Calculated properties

formula; space group; theory; result
silver gold germanide Ag2AuGe; F-43m; r2SCAN; "interband ε_2 at 0.5 eV 5.8; interband ε_2 at 0.75 eV 7.2; interband ε_2 at 1 eV 14; interband ε_2 at 1.25 eV 43; interband ε_2 at 1.5 eV 44; interband ε_2 at 2 eV 28"
radium iron oxide Ra3Fe2O8; R-3m; r2SCAN+U; absolute value of the spin moment μ_S at the Fe site (SOC included) 2.36 μ_B